Calculated properties

## diamond cubic Si (space group Fd-3m), interstitial Y, charge 0, spin 3/2, about Td symmetry, nucleus: Si with 4 Si at 2.33 to 2.50 Å and 1 Y at 2.84 Å, 2.84 Å from the atom with the most spin, mean of 6 alike
r2SCAN on HSE06 geometries results
remark: the ground state is unsure; probably depends on the cell's size; the isotropic part lacks core polarization
isotropic part of the ²⁹Si hyperfine tensor: -1.44 MHz
anisotropic ²⁹Si hyperfine constant b (A∥ = a + 2b): -2.83 MHz

## 4H-SiC (space group P63mc), O on C's site next to a vacancy of C, 4H polytype, charge -1, spin 1/2, on the hexagonal site of C and the quasi-cubic site of C, about Cs symmetry, nucleus: Si with 4 C at 1.88 to 1.92 Å, 4.15 Å from the atom with the most spin
r2SCAN on HSE06 geometries results
remark: the isotropic part lacks core polarization
isotropic part of the ²⁹Si hyperfine tensor: -29.0 MHz
anisotropic ²⁹Si hyperfine constant b (A∥ = a + 2b): -0.14 MHz